formula; system; method; maximum F–W–H valence angle [degrees]
gaseous WHF4⁺; singlet, cation of: tetrafluorohydridotungsten; ωB97X-D3(BJ); 116